## LiCaI3 (P2_1/m)
r2SCAN+rVV10 results
ratio of bulk to shear moduli (K/G): 2.15
longitudinal speed of sound: 2.24 km s⁻¹
v_t: 1.20 km s⁻¹
average sound speed v_avg: 1.34 km s⁻¹
Debye temp.: 120 K
lower limit of lattice thermal conductivity: 0.23 W/(m K)